| Compound | Symmetry | System | Functional | Remark | Result | measured |
|---|---|---|---|---|---|---|
| ordered Sn₀.₂₅Si₀.₇₅ | P3m1 | neutral tin monovacancy (VSn) (site 2 of 2), 32-atom supercell | r2SCAN+SOC | doubtful: a label or description may not fit the structure that was computed | density of states within about 0.4 eV of the Fermi level 0.123 states/eV per atom | - |
| Ag1 Al1 La4 | P4/mmm | (101) surface plane, 10.9 Å thick film | r2SCAN-L | - | density of states within about 0.2 eV of the Fermi level 1.254 states/eV per atom | - |
| Ag2 Cr1 Pd9 | P4/mmm | titanium dopant on a chromium site (TiCr), 1 out of 4 | BEEF-vdW | not the ground state | density of states within about 0.4 eV of the Fermi level 1.032 states/eV per atom; spin polarisation near the Fermi level 18.72 %; largest spin moment on one atom 2.953 μB | - |
| Bi6O3GeS5 | Cm | far pair | DFT (LDA) | doubtful: the moment doesn't fit the electron count, so bands are partly filled on this k-mesh | net spin moment of the cell 1.337 μB; largest spin moment on one atom 0.772 μB | - |
| K2ScRuO6 | Fm-3m | Lu substituting for Sc, 1 in 4 | DFT-r2SCAN | - | substitution energy 0.05 eV | - |
| Hf1 O7 Sc2 Si1 | Cm | neutral hafnium monovacancy (VHf), 44-atom supercell, referenced to the pure elements | SevenNet-0 (machine-learned potential) | - | defect formation energy 16.02 eV | - |
| PdZnF6 | R-3 | (11-20) surface, 5.0 Å film | WC | - | electron affinity 7.14 eV | - |
| TiPt6Ga | P4/mmm | Au substituting for Pt (next to 2 Ga, 8 Pt and 2 Ti), 1 in 24 | DFT-r2SCAN | - | lattice constant a 3.924 Å; lattice constant c 7.828 Å; mean distance from the doped site to its 12 nearest neighbours 2.801 Å; change in volume per atom 0.522 % | - |
| Ga3AlP2As2 | Cmm2 | neutral Ga-on-As antisite, 32-atom cell, from the pure elements | DFT-PBEsol | - | defect formation energy 2.44 eV | - |
| Ca1 N2 Ti1 | Pmmn | (100) surface plane, 3.6 Å thick film | optB88-vdW | - | calculated smallest direct gap 2.240 eV | - |
| Ba1 Pt1 Sr1 | P3m1 | - | SevenNet-0 (machine-learned potential) | - | energy of formation -0.71 eV per atom | - |
| C3 Nb2 V1 W1 | R3m | - | PET-MAD-S 1.6 (machine-learned potential) | - | shear modulus (Hill average) 84.97 GPa; Young's modulus (Hill average) 227.5 GPa; elastic constant C11 418.8 GPa; elastic constant C12 143.7 GPa; elastic constant C13 163.3 GPa; elastic constant C33 343.9 GPa | - |
| Ti1 V5 W2 | I4/mmm | zirconium dopant on a titanium site (Zr_Ti), 1 out of 4 | r2SCAN+SOC | - | substitution energy 0.83 eV | - |
| D022 TaAl3 | I4/mmm | Sc substituting for Ta, 1 in 9 | LDA+SOC | - | density of states within about 0.4 eV of the Fermi level 0.222 states/eV per atom | - |
| Mg11 Ni1 Sr1 | C2/m | neutral magnesium-on-nickel antisite (MgNi), 52-atom supercell, referenced to the pure elements | DFT-r2SCAN | - | defect formation energy -0.01 eV | - |
| Pd2 Sc3 Zn1 | P4/mmm | (110) surface plane, 9.3 Å thick film | DFT-PBEsol | - | surface energy 1.39 J/m² | - |
| Cd6ZnSe3Te4 | Cm | Sb substituting for Te (site 3 of 4), 8.33% Sb | SG4 | - | calculated widest gap near the Fermi level 0.256 eV; calculated gap between filled and empty levels 0.000 eV | - |
| In1 N1 Ti1 Y2 | P4/mmm | vanadium dopant on a titanium site, 25% V doping | DFT-r2SCAN | - | lattice constant a 4.915 Å; lattice constant c 4.127 Å; mean distance from the doped site to its 2 nearest neighbours 2.087 Å; change in volume per atom -0.622 % | - |
| Mn1 S4 Sc2 | C2/m | gold dopant on a manganese site (AuMn), 1 out of 4 | r2SCAN+rVV10 | - | calculated widest gap near the Fermi level 0.863 eV; calculated gap between filled and empty levels 0.000 eV | - |
| Ru2RhCo3Al6 | Pm | neutral Co vacancy (site 2 of 3), 36-atom cell | HISS | - | density of states within about 0.4 eV of the Fermi level 0.171 states/eV per atom | - |
| MgY2Ni | P4/mmm | - | DFT (LDA) | - | density of states within about 0.4 eV of the Fermi level 0.785 states/eV per atom | - |
| Cd2 Mn3 Pd1 Ti2 | Fmmm | - | PET-OMat-S (machine-learned potential) | - | elastic Debye temperature 296.9 K | - |
| Cd2 Hg1 S2 Se1 | Imm2 | (010) surface plane, 4.2 Å thick film | HSEsol | doubtful: it includes the strain energy of another functional's geometry | surface energy 0.28 J/m² | - |
| Ca1 La4 N4 | I4/m | - | DFT-PBEsol | - | energy of formation -1.20 eV per atom | - |
| Cu1 Sc1 Se2 | C2/m | (110) surface plane, 11.1 Å thick film | DFT-PBEsol | - | surface energy 0.66 J/m² | - |
| Cd1 Cu1 Gd1 | P-62m | (10-10) surface plane, 6.4 Å thick film | DFT-PBEsol | - | surface energy 1.39 J/m² | - |
| Cr1 Ge1 Ni1 | Cmcm | neutral nickel monovacancy (VNi), 24-atom supercell, referenced to the pure elements | PET-OMat-S (machine-learned potential) | - | defect formation energy 1.00 eV | - |
| Au8 Ir1 | I4/mmm | copper dopant on a gold site (CuAu) (next to 11 Au and 1 Ir), 12.5% Cu doping | DFT-r2SCAN | - | density of states within about 0.4 eV of the Fermi level 0.507 states/eV per atom | - |
| Te6AsP7 | Pm | - | r2SCAN+D3(BJ) | - | density of states within about 0.4 eV of the Fermi level 0.222 states/eV per atom | - |
| ordered In₀.₅Ga₀.₅Se₀.₅Te₀.₅ | P6₃mc | freestanding sheet, 3-layer stack | rVV10 | doubtful | electron affinity 5.25 eV | - |
| Ba3 La1 O9 Sn2 | P-3m1 | - | DFT-PBEsol | - | density of states within about 0.4 eV of the Fermi level 0.661 states/eV per atom | - |
| delta′-NbN | P63/mmc | - | v2-sregTM | - | calculated band gap 0.00 eV | NbN (δ, cubic, Fm-3m): band gap 0 eV (a metal, no gap) |